First-principles data

vdW-DF2 run on NaTl-type LiGa, biaxially strained by -3% in the (001) plane finished: wavenumber of the lowest-lying optical phonon at the Brillouin zone centre (negative if imaginary) = 140.8 cm^-1